[r²SCAN] glassy InGaZnO4, O atom (bonded to 3 In and 1 Ga at 2.11 to 2.19 Å), quenched sample no. 6, free of defects (remark: such values missed their lab check; a learned potential made the glass): ¹⁷O NMR quadrupolar coupling parameter C_Q = 1.46 MHz, quadrupolar asymmetry = 0.88